{"formula": "YTi2Mn3", "sg": "P4/mmm", "xc": "r²SCAN", "remark": "doubtful", "lowest Γ-point phonon frequency excluding acoustic modes (imaginary reported as negative) [cm-1]": 69.78}
{"formula": "Ba1 Bi2 Hf1 O8", "sg": "C2/m", "xc": "r²SCAN", "lowest Γ-point phonon frequency excluding acoustic modes (imaginary reported as negative) [cm-1]": 55.67}
{"formula": "As1 I1 S1", "sg": "P21/m", "xc": "MACE-MPA-0+D3(BJ) (machine-learned potential)", "lowest Γ-point phonon frequency excluding acoustic modes (imaginary reported as negative) [cm-1]": 56.97}
{"formula": "Cd3Hg2Te5", "sg": "R3m", "xc": "GGA-PBEsol", "lowest Γ-point phonon frequency excluding acoustic modes (imaginary reported as negative) [cm-1]": 18.38, "average lattice thermal conductivity at 300 K [W/m-K]": 2.071, "phonon thermal conductivity perpendicular to the c-axis at 300 K [W/m-K]": 2.329, "lattice thermal conductivity (κxx + κyy + κzz)/3 at 300 K with one isotope per element [W/m-K]": 2.089}